First-principles data

CrVO4-type GaPO4 [Cmcm] by DFT-r2SCAN → bulk elastic modulus 123 GPa
Rb2Ba6CuTa3Nb6O30 [P2/m] by DFT-r2SCAN → bulk elastic modulus 85 GPa
Lu2IrO6 [P42/mnm] by DFT-HSE06 → calculated energy band gap 1.66 eV
CaCu5-type LaCo5 [P6/mmm] by DFT-r2SCAN → unsigned degree of spin polarisation at E_F 64 %
Zr3Ti3W4Se6S14 [P3] by r²SCAN+rVV10 → mean atomic volume 21.5 A^3/atom
LiAl7As6S2 [Pmc21] by r²SCAN+rVV10 → mean atomic volume 22.0 A^3/atom
In4GaAs5 [I-4m2], start: HSE06, carriers: electrons by G₀W₀@HSE06, with spin-orbit coupling where it matters, at 300 K → conduction-band density of states mass from G₀W₀ 0.03 m0
Ba3Cd4O7 [C2/m] by DFT-r2SCAN → calculated energy band gap 1.16 eV